DFT results

We ran HSE06 on r2SCAN geometries on an O atom (bonded to 1 In, 1 Ga and 1 Zn; 2.58 Å from the defect) at interstitial H (charge -1; as H on metal; nearest metals Zn at 1.6 Å, In at 2.1 Å, Ga at 2.3 Å, Ga at 2.9 Å and Ga at 3.0 Å) in InGaZnO4 quenched into the amorphous state at 270 K ps⁻¹ (remark: such values missed their lab check; a learned potential made the glass; usually not the lowest form at this charge) and found that its quadrupole coupling C_Q of ¹⁷O is 6.45 MHz.
When *SiCl3N(CH3)2 → *SiCl2N(CH3)2 + *Cl on Mo3Si(110) (Si-terminated) is calculated with harmonic transition-state theory on optB88-vdW//rev-vdW-DF2 (remark: the same calculation in rev-vdW-DF2 missed its lab check on barriers), the log10 of the backward rate constant in s⁻¹ (300 °C, per site at unit coverages) is -1.0 and the log10 of the reaction probability per collision from the gas (300 °C) is -3.1.
We ran optB88-vdW//rev-vdW-DF2 on the decomposition of surface-bound MoO(CH2CHCHCH2) to surface-bound Mo(CH2CHCHCH2) and oxygen adatom on Mo(110) (remark: this method puts whole depositions too far uphill; close to its periodic image, so may depend on the cell's size) and found that its reaction energy (each species adsorbed separately) is -0.03 eV.
We ran HISS on an Ir interstitial defect in beta-trisilicon tetranitride (P63/m) (net spin 1 μB at charge -2 and 0 μB at charge -3, in a metastable form at charge -2) (remark: one charge is never the lowest (negative U)) and found that its mass-weighted displacement ΔQ between the charge states (-2/-3) is 3.59 amu^½ Å and its largest displacement of an atom between the charge states (-2/-3) is 0.26 Å.
When Ti on the Ta site in cubic tantalum monocarbide (TaC) (Fm-3m) is calculated with PBEsol on r2SCAN geometries (remark: not checked against measurements), the solution energy (against bulk Ti and bulk Ta) is -0.93 eV.
When an O atom (neighbours Zn at 1.99 Å (which has 4 O), In at 2.09 Å (5 O), Zn at 2.16 Å (4 O), Zn at 2.16 Å (5 O); 2.43 Å from the defect) at interstitial H (charge 0; as H on metal; nearest metals Zn at 1.7 Å, Zn at 1.7 Å, Ga at 2.5 Å, Zn at 2.9 Å and In at 3.4 Å) in amorphous indium gallium zinc oxide with an atomic ratio of In:Ga:Zn = 1:3:6 is calculated with r2SCAN (remark: a learned potential made the glass; the structure isn't a minimum in HSE06; this form is never the stable one in HSE06), the isotropic ¹⁷O hyperfine coupling is -36.5 MHz, the principal ¹⁷O hyperfine value (smallest in size) is -20.6 MHz, the principal ¹⁷O hyperfine value (middle in size) is -20.9 MHz and the principal ¹⁷O hyperfine value (largest in size) is -68.0 MHz.
When gaseous TaF3(OSiMe3) (name: trifluoro(trimethylsiloxo)tantalum) is calculated with ωB97M-V//ωB97X-D3(BJ) (remark: not checked against measurements), the adiabatic electron affinity is 1.65 eV.
We ran r2SCAN+rVV10//rev-vdW-DF2 on NbCl4 adsorbed on the Si-terminated NbSi2(10-12) surface (remark: the same calculation in rev-vdW-DF2 missed its lab check on binding energies) and found that its harmonic free energy of adsorption at 10 Pa (200 °C) is -1.36 eV, its harmonic free energy of adsorption at 10 Pa (300 °C) is -1.06 eV and its harmonic free energy of adsorption at 10 Pa (400 °C) is -0.77 eV.